Relaxed structures from a DFT study of the reaction Si-O + HF → Si-F + H-O of one molecule with one Si-O bond in amorphous Y2Si2O7

They can include metastable forms, forms that only their symmetry keeps from distorting, and reference structures, such as a clean host or a free molecule. Many lattices were held, and may come from another functional. Learned potentials proposed many of the starting structures, and made any amorphous part.

A cell of the film after the reaction (1 F, 1 H, 70 O, 20 Si and 20 Y atoms), relaxed in r2SCAN+rVV10:
112
Lattice="11.1059 0.0941 0.065 0.0935 11.8725 0.4058 0.0668 0.4114 10.7812" pbc="T T T"
O 8.266 9.038 0.364
O 9.563 2.637 0.519
O 4.811 3.891 0.69
Si 3.202 4.083 0.652
O 8.648 6.34 0.683
O 11.151 7.356 0.852
O 2.308 2.77 1.036
O 4.375 10.073 0.998
O 0.831 0.483 1.147
O 6.971 1.839 1.144
Si 8.126 2.969 1.087
Si 10.216 6.027 1.089
Si 5.193 11.407 1.451
O 2.688 5.308 1.648
Y 6.402 5.375 1.629
Si 1.043 10.726 1.596
O 6.773 11.121 1.677
Si 3.187 6.897 1.773
O 10.832 9.911 1.952
O 4.73 7.005 2.283
Y 8.739 10.522 2.357
O 4.61 0.237 2.46
O 8.011 3.806 2.479
O 10.245 5.678 2.646
Y 2.444 0.984 2.7
O 2.254 7.862 2.703
O 9.109 0.677 2.785
O 2.075 10.613 2.842
Y 6.761 0.956 3.126
Y 0.128 7.498 3.255
O 9.098 8.559 3.304
O 5.303 4.766 3.52
O 7.41 6.451 3.544
O 0.276 1.984 3.675
O 3.337 2.785 3.666
Si 9.968 1.285 4.041
O 1.331 5.701 4.082
Si 4.694 3.507 4.25
Y 9.059 4.567 4.279
Si 8.342 7.549 4.286
Y 3.045 9.352 4.322
O 7.349 10.819 4.383
O 5.709 2.243 4.544
Y 5.356 6.827 4.537
O 5.179 9.203 4.622
O 8.89 2.253 4.834
Y 1.539 3.611 4.783
O 9.481 6.762 5.122
O 3.32 7.189 5.154
O 2.801 11.682 5.199
Si 6.555 9.765 5.296
Si 1.864 6.503 5.396
O 7.403 8.331 5.384
O 10.355 11.855 5.406
O 0.805 7.756 5.535
O 4.176 3.899 5.748
O 10.735 4.164 5.883
O 7.561 4.466 5.882
Y 4.31 1.661 6.278
O 2.002 2.158 6.428
O 1.981 5.28 6.467
O 2.529 9.57 6.632
O 5.598 6.169 6.664
Si 2.373 11.244 6.694
O 6.316 10.287 6.804
Y 7.987 2.496 6.926
Si 10.437 11.431 6.962
O 6.223 0.911 7.13
Si 6.906 5.325 7.109
Y 9.995 7.787 7.177
O 9.907 9.964 7.273
O 0.9 11.462 7.318
O 9.543 0.716 7.472
Si 10.893 4.404 7.467
Y 3.851 5.124 7.643
O 3.443 11.878 7.708
O 8.034 6.263 7.776
Si 2.097 2.42 8.022
O 9.548 3.69 8.095
O 6.36 4.117 8.111
O 10.877 5.922 8.075
O 2.977 7.17 8.093
Si 2.417 8.686 8.051
Si 6.426 11.237 8.133
O 3.696 2.82 8.224
O 0.983 3.603 8.328
O 0.867 8.495 8.617
O 7.86 11.093 8.919
Si 8.745 0.445 8.957
O 7.86 1.779 9.135
F 7.061 8.714 9.081
O 3.248 9.553 9.085
O 1.691 1.384 9.184
O 5.393 10.85 9.273
O 9.353 7.837 9.403
Y 9.004 5.289 9.468
Y 1.49 6.598 9.849
O 2.91 4.947 9.881
Y 3.312 11.616 9.925
Y 5.924 2.796 10.012
Si 7.985 7.977 10.342
Y 4.951 8.898 10.342
Y 10.761 9.667 10.333
H 7.98 10.159 10.546
O 9.797 11.722 10.493
O 4.736 1.044 10.658
Y 0.543 2.648 10.691
O 7.465 4.402 10.761
O 10.917 5.361 10.817
O 6.527 7.334 10.811
O 1.532 10.614 10.899
O 3.156 7.72 10.982

A cell of the film after the reaction (1 F, 1 H, 70 O, 20 Si and 20 Y atoms), relaxed in r2SCAN+rVV10:
112
Lattice="11.3825 -0.0127 -0.055 -0.011 11.2241 0.1663 -0.0553 0.1671 11.233" pbc="T T T"
O 3.012 2.487 0.142
O 5.779 5.338 0.122
Si 7.4 5.554 0.229
O 7.942 3.999 0.269
O 1.474 6.478 0.286
Si 1.134 8.084 0.346
O 8.624 9.365 0.414
Y 9.965 3.006 0.552
O 10.888 8.251 0.556
Si 0.308 5.41 0.817
O 0.155 0.956 1.108
O 0.735 3.9 1.114
O 1.965 9.012 1.291
O 3.05 0.363 1.432
Y 4.317 9.498 1.508
O 5.208 2.664 1.708
O 7.795 6.07 1.737
O 4.105 7.162 1.689
O 5.909 11.155 1.723
Y 8.184 11.023 2.009
O 11.051 6.141 2.059
Y 2.315 2.894 2.31
Y 9.298 7.541 2.301
Si 5.642 1.27 2.439
Y 7.053 4.01 2.532
O 9.457 3.203 2.717
O 2.749 5.115 2.747
Y 1.301 10.573 2.724
O 10.243 9.674 2.763
O 7.158 1.684 2.932
Si 4.02 6.129 2.908
O 7.673 9.135 3.178
O 5.32 5.257 3.316
O 3.312 9.577 3.473
O 4.885 0.871 3.827
O 0.651 3.385 3.759
O 1.259 7.988 3.846
O 9.141 0.395 3.855
O 2.197 0.904 4.007
Si 10.453 3.479 3.994
Y 0.962 5.79 3.974
Si 10.069 10.333 4.245
O 10.284 5.077 4.397
O 3.712 7.015 4.351
Si 2.718 8.39 4.372
O 3.647 3.017 4.49
O 8.488 7.119 4.51
Si 3.588 1.415 4.665
O 7.271 3.941 4.7
Si 7.898 8.606 4.688
O 0.182 10.572 4.791
Y 7.872 1.821 5.073
O 9.905 2.729 5.355
Y 5.08 4.417 5.403
O 9.217 9.45 5.382
O 6.582 8.9 5.609
Y 8.703 5.267 5.813
O 2.816 8.917 5.907
O 1.266 6.033 6.07
O 3.575 0.863 6.205
O 6.806 0.306 6.315
Y 1.612 10.903 6.336
O 6.208 6.13 6.352
O 6.019 2.779 6.782
Y 4.349 7.674 6.862
Si 6.631 9.975 6.877
O 11.345 0.686 7.11
O 3.842 5.264 7.078
O 8.439 3.471 7.405
Si 0.731 5.49 7.436
O 10.573 4.946 7.478
O 0.697 9.283 7.635
O 5.202 9.828 7.63
Y 10.493 2.538 7.733
O 8.258 6.462 7.719
O 7.858 9.491 7.8
Y 9.969 10.274 7.793
Y 5.024 0.984 7.862
Si 6.676 6.191 7.907
Si 6.967 3.334 7.976
O 1.604 4.247 8.063
Si 3.251 4.358 8.293
O 8.944 0.922 8.508
O 3.943 2.904 8.472
O 0.61 6.776 8.512
O 6.437 4.728 8.628
O 3.011 7.834 8.559
Si 1.449 8.218 8.586
O 5.765 7.26 8.697
Y 9.812 6.451 9.193
O 6.821 2.33 9.262
O 9.707 8.696 9.428
Si 7.857 1.052 9.72
O 3.56 5.066 9.73
O 6.739 11.105 9.844
O 10.905 2.256 9.947
Y 7.033 8.889 9.856
O 1.21 8.78 10.076
O 1.7 0.757 10.165
O 4.594 1.183 10.292
O 7.952 6.765 10.4
O 10.702 10.814 10.412
H 5.289 0.494 10.456
Y 4.183 6.99 10.613
Si 0.197 0.972 10.717
Y 4.854 3.477 10.657
Si 9.969 9.44 10.844
F 3.463 10.463 10.815
O 10.449 5.314 10.895
Si 3.052 0.999 11.088
O 5.389 8.683 11.11
O 8.459 1.335 11.207

A cell of the film with the gas or its products, at a minimum along the reaction's path (1 F, 1 H, 70 O, 20 Si and 20 Y atoms), relaxed in r2SCAN+rVV10:
112
Lattice="11.3825 -0.0127 -0.055 -0.011 11.2241 0.1663 -0.0553 0.1671 11.233" pbc="T T T"
O 8.517 1.103 -0.017
O 5.789 5.263 0.159
O 2.926 2.641 0.295
O 7.952 3.943 0.314
Si 7.406 5.494 0.268
O 1.45 6.419 0.307
Si 1.133 8.014 0.366
O 8.64 9.317 0.431
O 10.899 8.202 0.526
Y 9.964 2.951 0.617
Si 0.277 5.379 0.902
O 0.108 0.879 1.143
O 1.987 8.991 1.236
O 3.054 0.248 1.302
O 0.69 3.883 1.264
Y 4.355 9.542 1.403
O 4.108 7.137 1.703
O 5.193 2.607 1.752
O 7.785 6.017 1.776
O 5.936 11.102 1.819
Y 8.194 10.992 2.02
O 11.051 6.177 2.12
Y 9.252 7.537 2.29
Si 5.676 1.238 2.491
Y 2.33 2.983 2.503
Y 7.04 3.982 2.571
Y 1.339 10.535 2.726
O 9.499 3.194 2.777
O 10.284 9.621 2.772
O 7.202 1.676 2.927
O 2.727 5.171 2.874
Si 4.042 6.146 2.958
O 7.711 9.099 3.192
O 5.306 5.218 3.354
O 3.41 9.583 3.397
O 1.352 8.042 3.841
O 9.153 0.353 3.855
O 4.972 0.882 3.923
O 0.677 3.405 3.908
O 2.28 0.864 4.008
Si 10.464 3.475 4.073
Y 0.928 5.866 4.055
Si 10.096 10.302 4.243
O 3.801 7.065 4.385
Si 2.822 8.44 4.351
O 10.283 5.069 4.475
O 8.49 7.083 4.531
O 3.644 2.98 4.561
Si 3.642 1.371 4.746
O 7.266 3.9 4.734
Si 7.92 8.575 4.707
O 0.206 10.583 4.784
Y 7.865 1.77 5.092
O 9.896 2.697 5.409
O 9.255 9.413 5.386
Y 5.096 4.356 5.458
O 6.591 8.868 5.609
Y 8.671 5.238 5.857
O 2.894 8.978 5.882
O 1.235 6.103 6.153
O 6.885 0.25 6.337
O 3.593 0.817 6.281
Y 1.625 10.89 6.35
O 6.231 6.081 6.382
O 6.011 2.698 6.816
Y 4.385 7.66 6.848
Si 6.659 9.935 6.889
O 3.85 5.258 7.083
O -0.026 0.657 7.197
O 8.425 3.443 7.463
O 10.572 4.898 7.528
Si 0.719 5.46 7.488
O 0.696 9.225 7.631
O 5.242 9.761 7.661
Y 10.475 2.492 7.763
O 8.247 6.4 7.78
O 7.893 9.395 7.776
Y 9.959 10.236 7.784
Si 6.663 6.127 7.949
Si 6.944 3.266 8.004
Y 4.998 0.872 8.111
O 1.626 4.238 8.083
Si 3.274 4.358 8.311
O 8.966 0.902 8.527
O 3.959 2.909 8.493
O 2.992 7.759 8.504
Si 1.44 8.135 8.546
O 0.579 6.726 8.601
O 6.41 4.664 8.661
O 5.758 7.205 8.731
Y 9.794 6.376 9.248
O 6.795 2.269 9.303
O 9.714 8.645 9.43
Si 7.855 0.993 9.729
O 3.585 5.051 9.753
Y 7.062 8.844 9.839
O 6.787 11.025 9.764
O 10.915 2.224 9.993
O 1.302 8.754 10.076
O 1.697 0.712 10.242
H 2.457 9.611 10.211
O 4.367 1.104 10.296
F 3.415 9.871 10.311
O 7.955 6.714 10.448
O 10.72 10.758 10.401
Y 4.248 6.938 10.649
Y 4.855 3.393 10.663
Si 0.169 0.922 10.756
Si 9.966 9.399 10.839
O 10.431 5.266 10.976
Si 2.988 1.234 11.13
O 5.491 8.614 11.176

A cell of the film with the gas or its products, at a minimum along the reaction's path (1 F, 1 H, 70 O, 20 Si and 20 Y atoms), relaxed in r2SCAN+rVV10:
112
Lattice="11.3825 -0.0127 -0.055 -0.011 11.2241 0.1663 -0.0553 0.1671 11.233" pbc="T T T"
O 5.825 5.192 0.129
Si 1.189 8.101 0.161
O 8.036 3.955 0.341
Si 7.433 5.478 0.252
O 3.004 2.36 0.38
O 1.469 6.497 0.352
O 10.834 8.02 0.37
O 8.654 9.303 0.466
Y 10.04 2.991 0.611
Si 0.295 5.446 0.868
H 2.11 9.987 0.879
O 0.172 0.947 1.149
O 1.267 9.426 1.102
O 0.781 3.959 1.215
O 3.115 11.002 1.163
Y 4.701 9.413 1.571
O 5.275 2.645 1.715
O 7.763 6.047 1.757
O 4.361 7.128 1.795
O 6.046 11.184 1.752
Y 8.285 11.043 1.999
O 10.988 6.132 2.111
Y 9.263 7.57 2.179
Si 5.744 1.283 2.469
Y 2.358 3.059 2.477
Y 7.105 4.02 2.603
O 9.541 3.173 2.786
O 10.273 9.666 2.792
O 2.784 5.217 2.852
Y 1.218 10.652 2.862
O 7.223 1.723 2.999
Si 4.121 6.144 3.021
O 7.65 9.122 3.12
O 3.266 9.534 3.276
O 5.352 5.199 3.456
O 4.914 0.821 3.793
O 1.286 8.026 3.844
O 9.142 0.366 3.886
O 2.285 0.958 3.908
O 0.709 3.42 3.875
Y 0.916 5.856 4.001
Si 10.499 3.459 4.086
Si 2.761 8.433 4.327
Si 10.055 10.302 4.278
O 3.789 7.092 4.405
O 3.728 2.997 4.523
O 10.302 5.044 4.499
O 8.455 7.08 4.452
Si 7.873 8.564 4.626
Si 3.659 1.391 4.675
O 7.329 3.928 4.773
O 0.153 10.621 4.859
Y 7.922 1.815 5.145
O 9.199 9.38 5.35
O 9.989 2.642 5.417
Y 5.138 4.352 5.524
O 6.538 8.873 5.521
O 2.893 9.033 5.825
Y 8.695 5.308 5.862
O 1.303 6.032 6.084
O 3.602 0.831 6.202
O 6.822 0.261 6.253
O 6.256 6.115 6.375
Y 1.626 10.903 6.401
O 6.075 2.701 6.83
Y 4.354 7.679 6.838
Si 6.629 9.939 6.799
O 3.871 5.294 7.135
O 0.022 0.67 7.262
Si 0.744 5.446 7.428
O 0.625 9.182 7.444
O 8.466 3.469 7.454
O 10.587 4.917 7.484
O 5.228 9.774 7.602
O 7.87 9.426 7.676
Y 10.529 2.53 7.777
O 8.271 6.452 7.792
Y 9.947 10.262 7.76
Si 6.687 6.161 7.942
Y 5.054 0.885 7.993
Si 6.998 3.293 8.023
O 1.633 4.216 8.055
Si 3.274 4.361 8.329
O 8.982 0.958 8.486
O 3.99 2.92 8.472
O 0.62 6.717 8.502
O 2.964 7.885 8.474
Si 1.393 8.187 8.459
O 6.438 4.692 8.641
O 5.758 7.225 8.715
O 6.828 2.304 9.327
Y 9.85 6.456 9.251
O 9.579 8.731 9.382
Si 7.9 1.022 9.719
O 6.86 11.039 9.73
O 3.55 5.005 9.805
Y 7.11 8.865 9.759
O 0.955 8.792 9.882
O 10.949 2.228 9.997
O 4.35 0.95 10.103
O 1.666 0.635 10.167
O 7.972 6.708 10.435
O 10.64 10.789 10.459
Y 4.308 6.928 10.643
Y 4.849 3.329 10.657
Si 0.172 0.907 10.756
Si 9.964 9.371 10.826
O 10.49 5.263 10.914
Si 3.025 1.018 11.006
O 5.518 8.675 11.088
O 8.508 1.302 11.206
F 2.907 8.532 11.254

A cell of the film after the reaction (1 F, 1 H, 70 O, 20 Si and 20 Y atoms), relaxed in r2SCAN+rVV10:
112
Lattice="11.1059 0.0941 0.065 0.0935 11.8725 0.4058 0.0668 0.4114 10.7812" pbc="T T T"
O 8.692 9.005 0.532
O 4.796 3.935 0.648
Si 3.172 4.072 0.565
O 8.66 6.281 0.726
O 9.588 2.571 0.823
O 11.134 7.272 0.782
O 2.292 2.742 0.903
O 4.446 10.098 1.018
Si 10.253 5.926 1.079
O 0.817 0.448 1.233
O 6.951 1.89 1.178
Si 8.117 3.009 1.167
Si 5.255 11.461 1.439
O 2.581 5.265 1.562
Y 6.379 5.419 1.559
Si 1.146 10.699 1.593
Si 3.046 6.852 1.652
O 4.678 6.935 1.848
O 6.794 11.137 1.846
O 10.996 9.82 1.995
Y 8.902 10.641 2.04
O 4.574 0.391 2.341
O 7.925 3.898 2.525
O 10.27 5.653 2.645
H 4.924 9.135 2.638
Y 2.438 0.993 2.724
O 2.239 7.788 2.708
O 2.239 10.595 2.777
O 9.072 0.566 2.956
Y 6.733 0.948 3.178
Y 11.161 7.661 3.258
O 5.242 4.822 3.444
O 7.337 6.619 3.384
O 9.043 8.802 3.366
O 3.268 2.882 3.577
O 4.932 8.96 3.598
O 0.27 1.906 3.792
O 1.284 5.686 4.096
Si 9.946 1.237 4.166
Si 4.626 3.558 4.196
Si 8.222 7.714 4.197
Y 9.069 4.611 4.281
Y 5.265 6.881 4.372
Y 2.969 9.364 4.39
O 5.635 2.303 4.527
Y 1.53 3.603 4.828
O 6.765 11.087 4.816
O 8.895 2.278 4.897
O 9.346 6.9 5.051
O 3.277 7.193 5.191
O 7.127 8.403 5.234
O 2.715 11.684 5.184
Si 1.805 6.521 5.381
O 0.748 7.788 5.485
O 10.272 11.845 5.616
O 4.11 3.954 5.697
Si 6.524 9.847 5.734
O 7.551 4.447 5.832
O 10.706 4.188 5.924
F 4.942 9.507 5.992
Y 4.442 1.723 6.367
O 2.1 2.207 6.477
O 1.907 5.34 6.512
O 5.602 6.201 6.513
O 2.393 9.627 6.677
Si 2.378 11.308 6.714
Y 8.068 2.544 6.994
Si 6.923 5.406 6.986
Y 9.996 7.871 7.145
O 7.047 10.095 7.23
Si 10.487 11.516 7.178
O 6.309 0.834 7.27
O 0.962 11.634 7.425
Si 10.904 4.462 7.501
Y 3.862 5.23 7.565
O 8.055 6.402 7.561
O 9.583 0.8 7.672
O 10.055 10.058 7.665
O 3.548 11.884 7.657
Si 2.171 2.504 8.066
O 6.472 4.274 8.127
O 10.834 5.999 8.061
O 3.038 7.231 8.081
Si 2.406 8.716 8.072
O 3.782 2.908 8.246
O 9.561 3.775 8.165
O 0.997 3.647 8.35
Si 6.627 11.199 8.368
O 0.866 8.436 8.611
O 3.212 9.605 9.098
Si 8.804 0.589 9.18
O 1.796 1.435 9.202
O 7.92 1.933 9.242
O 5.452 10.632 9.265
O 7.93 11.205 9.331
Y 8.846 5.457 9.359
O 9.269 7.877 9.352
Y 1.398 6.519 9.74
O 2.96 5 9.801
Y 3.396 11.637 9.879
Y 5.952 2.867 10.024
Y 10.794 9.72 10.253
O 4.921 0.994 10.525
O 6.717 7.668 10.501
Y 4.808 8.824 10.452
Si 8.274 8.074 10.627
Y 0.454 2.54 10.702
O 10.826 5.269 10.748
O 9.933 11.976 10.716
O 7.521 4.436 10.787
O 2.894 7.759 10.903
O 1.57 10.696 10.851

A cell of the film with the gas or its products, at a minimum along the reaction's path (1 F, 1 H, 70 O, 20 Si and 20 Y atoms), relaxed in r2SCAN+rVV10:
112
Lattice="11.1059 0.0941 0.065 0.0935 11.8725 0.4058 0.0668 0.4114 10.7812" pbc="T T T"
O 9.497 2.695 0.428
O 4.814 3.869 0.745
Si 3.203 4.041 0.719
O 8.62 8.912 0.694
O 8.753 6.152 0.811
O 0.089 7.119 0.823
O 6.972 1.794 1.13
O 2.314 2.735 1.128
Si 8.087 2.954 1.101
O 4.37 10.071 1.087
O 0.721 0.534 1.213
Si 10.35 5.836 1.194
Si 5.183 11.407 1.535
Si 1.078 10.8 1.586
Y 6.386 5.358 1.657
O 2.715 5.246 1.763
Si 3.222 6.831 1.757
O 6.75 11.093 1.787
O 10.919 9.913 1.947
O 4.807 6.98 2.162
Y 8.763 10.462 2.319
O 4.614 0.29 2.518
O 7.978 3.786 2.496
O 9.107 0.706 2.743
Y 2.452 1.034 2.728
O 10.376 5.507 2.741
O 2.351 7.846 2.658
O 2.252 10.745 2.689
Y 6.804 0.908 3.143
Y 0.183 7.611 3.151
O 9.124 8.564 3.377
O 0.248 2.059 3.645
O 5.289 4.796 3.564
O 7.453 6.433 3.595
O 3.382 2.785 3.889
Si 9.963 1.31 3.996
Y 2.985 9.426 4.249
Y 9.033 4.56 4.316
O 1.244 5.879 4.271
Si 8.381 7.548 4.345
Si 4.803 3.513 4.362
O 5.806 2.226 4.535
O 5.193 9.167 4.543
O 7.361 10.823 4.494
Y 5.359 6.872 4.581
O 0.802 9.138 4.557
O 8.887 2.253 4.827
Y 1.454 3.643 4.751
O 9.519 6.779 5.204
O 3.292 7.269 5.221
H 0.238 9.409 5.295
Si 6.521 9.727 5.303
O 2.811 11.669 5.252
O 10.406 11.891 5.335
O 7.383 8.294 5.421
Si 1.992 6.41 5.58
O 4.488 3.829 5.918
O 10.723 4.178 5.933
O 7.557 4.433 5.939
Y 4.219 1.57 6.169
O 1.971 2.175 6.411
F 0.884 7.332 6.365
O 2.21 5.079 6.454
O 5.625 6.196 6.691
O 2.527 9.519 6.719
Si 2.347 11.175 6.732
O 6.156 10.131 6.826
Y 7.89 2.394 6.879
Si 10.422 11.387 6.864
O 9.975 9.855 6.977
O 6.139 0.793 7.056
Si 6.904 5.312 7.144
Y 9.804 7.709 7.309
O 0.86 11.432 7.303
O 9.468 0.613 7.38
Si 10.802 4.327 7.528
O 3.397 11.846 7.748
Y 3.973 5.023 7.761
O 8.035 6.244 7.825
Si 2.077 2.389 8.019
O 9.447 3.615 8.109
O 2.956 7.101 8.112
Si 2.446 8.648 8.142
Si 6.376 11.138 8.099
O 3.679 2.754 8.236
O 6.333 4.159 8.197
O 10.806 5.838 8.168
O 0.927 3.55 8.344
O 7.87 10.898 8.721
O 0.902 8.498 8.753
O 7.75 1.599 9.059
O 1.684 1.372 9.208
O 3.319 9.493 9.164
O 5.45 10.768 9.341
Si 8.767 12.149 9.271
Y 8.957 5.204 9.539
O 9.289 7.874 9.479
Y 1.463 6.525 9.81
O 2.893 4.868 9.949
Y 3.347 11.607 9.936
Y 5.92 2.723 10.028
Y 10.781 9.678 10.441
O 9.787 11.677 10.395
Y 4.94 8.893 10.534
O 4.73 1.015 10.711
Y 0.529 2.647 10.702
O 6.739 7.551 10.673
O 7.381 4.4 10.802
Si 8.296 7.963 10.766
O 10.999 5.222 10.859
O 1.551 10.701 10.883
O 3.175 7.586 10.956

A cell of the film after the reaction (1 F, 1 H, 70 O, 20 Si and 20 Y atoms), relaxed in r2SCAN+rVV10:
112
Lattice="11.1059 0.0941 0.065 0.0935 11.8725 0.4058 0.0668 0.4114 10.7812" pbc="T T T"
O 9.559 2.598 0.573
O 8.615 8.907 0.574
O 4.829 3.876 0.735
Si 3.212 4.027 0.735
O 8.719 6.161 0.807
O 0.064 7.113 0.789
Si 8.125 2.933 1.138
O 4.342 10.074 1.109
O 0.739 0.512 1.18
O 7.006 1.77 1.153
O 2.33 2.723 1.165
Si 10.32 5.833 1.162
Si 1.096 10.778 1.539
Si 5.162 11.404 1.562
Y 6.399 5.351 1.659
O 2.729 5.226 1.782
Si 3.201 6.818 1.757
O 6.724 11.063 1.837
O 10.95 9.872 1.898
O 4.796 6.992 2.133
Y 8.816 10.553 2.059
O 4.595 0.29 2.54
O 7.973 3.785 2.523
Y 2.439 1.01 2.743
O 10.362 5.497 2.707
O 2.321 7.821 2.663
O 2.24 10.722 2.675
O 9.13 0.613 2.819
Y 0.137 7.633 3.142
Y 6.808 0.875 3.182
O 9.058 8.673 3.286
O 5.287 4.801 3.569
O 7.442 6.481 3.561
O 0.286 1.937 3.708
O 3.394 2.775 3.924
Si 9.977 1.231 4.068
Y 9.041 4.583 4.308
O 1.217 5.848 4.253
Si 8.361 7.636 4.27
Y 2.952 9.411 4.251
Si 4.821 3.514 4.377
O 5.826 2.229 4.543
Y 5.36 6.9 4.556
O 0.72 9.195 4.559
O 5.153 9.183 4.608
H 0.174 9.995 4.625
O 7.241 10.942 4.71
Y 1.45 3.605 4.755
O 8.927 2.223 4.866
O 9.547 6.875 5.088
O 3.279 7.252 5.179
O 2.774 11.633 5.252
O 7.384 8.335 5.396
Si 6.465 9.743 5.398
O 10.386 11.801 5.439
Si 1.996 6.372 5.544
O 4.534 3.813 5.943
O 10.717 4.179 5.932
O 7.548 4.41 5.904
Y 4.235 1.561 6.167
F 0.919 7.324 6.327
O 1.984 2.159 6.42
O 2.239 5.052 6.425
O 5.619 6.195 6.644
O 2.554 9.489 6.723
Si 2.367 11.142 6.747
Y 7.895 2.388 6.886
O 6.118 10.036 6.957
Si 10.445 11.374 7.002
O 6.136 0.77 7.08
Si 6.909 5.326 7.088
Y 9.851 7.73 7.235
O 9.953 9.891 7.308
O 0.903 11.414 7.37
O 9.528 0.65 7.496
Si 10.8 4.328 7.529
O 8.062 6.28 7.691
O 3.439 11.819 7.739
Y 3.994 5.017 7.757
Si 2.089 2.395 8.023
O 9.441 3.634 8.12
O 10.813 5.848 8.136
O 2.986 7.067 8.114
Si 2.486 8.616 8.143
O 3.692 2.756 8.238
O 6.385 4.219 8.215
Si 6.364 11.126 8.154
O 0.931 3.553 8.336
O 0.941 8.459 8.744
O 7.865 10.938 8.771
O 7.747 1.635 9.09
O 1.7 1.379 9.211
O 3.353 9.474 9.161
Si 8.754 12.178 9.337
O 9.284 7.775 9.434
O 5.462 10.781 9.421
Y 8.893 5.281 9.463
Y 1.447 6.491 9.792
Y 3.366 11.609 9.931
O 2.87 4.833 9.969
Y 5.945 2.726 10.061
Y 10.788 9.649 10.352
O 9.7 11.682 10.531
O 6.725 7.52 10.609
Y 4.925 8.878 10.573
O 4.741 1.02 10.734
Y 0.55 2.666 10.71
Si 8.281 7.939 10.706
O 7.446 4.369 10.819
O 10.938 5.213 10.817
O 1.546 10.692 10.825
O 3.138 7.57 10.957

A cell of the film with the gas or its products, at a minimum along the reaction's path (1 F, 1 H, 70 O, 20 Si and 20 Y atoms), relaxed in r2SCAN+rVV10:
112
Lattice="11.143 0.1058 -0.0613 0.1051 11.2073 -0.0547 -0.059 -0.0543 11.3881" pbc="T T T"
O 6.765 6.381 0
O 10.999 0.211 0.134
Y 4.855 4.747 0.132
Si 10.211 7.123 0.065
O 3.447 1.493 0.181
H 5.548 8.806 0.321
O 10.329 5.57 0.486
O 7.685 1.217 0.83
O 8.142 3.895 0.937
Y 2.337 8.122 0.898
O 2.088 5.848 1.059
O 1.108 2.189 1.196
O 5.655 2.905 1.223
O 9.928 8.172 1.3
Si 7.238 2.667 1.434
O 6.081 8.453 1.44
Y 9.353 10.934 1.387
Si 2.734 2.033 1.479
Si 6.591 6.829 1.538
Y 10.275 3.693 1.734
O 3.172 3.614 1.839
O 5.456 5.868 2.141
O 3.738 9.389 2.177
Si 2.267 4.92 2.369
O 7.927 6.902 2.458
O 9.636 1.706 2.608
Si 5.28 9.328 2.619
Si 9.09 8.007 2.7
O 3.069 1.102 2.76
O 0.838 4.387 2.896
O 1.332 8.294 2.954
O 8.515 9.491 2.961
O 5.923 10.74 3.047
O 7.233 2.873 3.14
O 0.253 10.957 3.098
Y 5.136 1.713 3.337
O 2.991 5.679 3.551
Y 2.252 10.345 3.738
Si 10.449 1.026 3.828
O 9.426 4.397 3.756
O 10.128 7.468 3.812
O 5.522 8.295 3.869
Si 8.013 3.835 4.298
Si 0.492 7.863 4.27
Y 4.904 5.466 4.356
O 0.282 2.075 4.579
O 4.349 3.188 4.667
Y 7.596 10.425 4.803
O 9.488 0.327 4.941
O 6.996 4.914 4.943
Y 0.222 4.587 4.978
O 1.069 6.631 5.194
O 6.211 1.204 5.283
O 2.359 0.543 5.412
Si 4.956 8.515 5.41
O 3.394 8.951 5.356
O 0.619 9.11 5.351
O 8.374 2.756 5.476
Si 1.361 1.706 5.81
O 8.881 9.015 5.855
O 2.043 3.226 5.975
O 5.093 7.038 6
O 5.846 9.7 6.026
Si 3.745 3.279 6.193
Si 7.247 1.961 6.295
O 4.277 4.737 6.606
O 10.446 4.08 6.808
Y 2.035 7.919 6.758
Y 10.489 10.597 6.759
O 9.992 6.682 6.906
O 0.407 1.274 7.032
Si 8.981 8.005 7.109
O 7.702 0.71 7.204
O 3.988 2.105 7.267
O 6.557 3.107 7.289
Y 6.279 5.591 7.32
Y 5.241 0.032 7.588
O 7.548 7.503 7.623
Si 9.86 5.272 7.731
O 1.263 9.627 8.125
O 8.324 5.057 8.161
O 9.77 8.916 8.188
O 2.483 6.419 8.431
O 3.592 8.639 8.519
Y 10.424 2.439 8.561
O 3.469 11.134 8.737
O 9.913 0.328 8.852
Si 6.63 2.899 8.933
O 5.322 6.76 8.921
O 6.626 10.133 8.855
O 10.688 4.99 9.129
Si 2.601 9.85 9.092
Si 3.789 7.122 9.173
O 5.762 1.594 9.325
O 8.188 2.639 9.339
Y 3.342 2.023 9.531
O 6.168 4.243 9.684
Y 7.12 8.241 9.681
Y 7.827 0.375 9.764
O 1.125 1.731 9.837
Y 10.842 9.743 9.917
O 3.15 4.087 10.236
Y 1.505 5.442 10.246
O 8.999 7.107 10.331
Y 8.47 4.856 10.424
O 2.063 9.602 10.588
O 3.457 6.918 10.75
F 5.19 9.042 10.757
O 0.422 7.517 10.909
O 8.731 9.91 10.864
O 10.246 2.724 10.986
Si 0.308 1.543 11.231
